According to r2SCAN meta-GGA, Ti9Ni2Ru18B8 [P4/mbm, #127] has a volume of 12.3 Å³/atom.

At the r2SCAN+rVV10 level, Na2SrTeI2 [P4/nmm, #129] shows a formation energy of -1.65 eV/atom.

At the r2SCAN meta-GGA level, SrGa6Al6O19 [P63mc, #186] shows a net magnetic moment of 0.00 μB/atom.

According to HSE06 hybrid DFT, KPbF3 [Pnma, #62] has a volume of 20.0 Å³/atom.

At the DFT-LDA level, the (0001) surface of LaAg35 [P-6m2, #187] shows a surface energy of 1.05 J/m2.

According to HSE06 hybrid DFT, Ca2TiO4 [Pbam] has a theoretical band gap of 4.33 eV.

At the HSE06 hybrid DFT level, Al2TiO5 [C2/c] shows a theoretical band gap of 4.15 eV.

At the r2SCAN meta-GGA level, Ca2Au9Zn2Sn [C222, #21] shows a volume of 19.3 Å³/atom.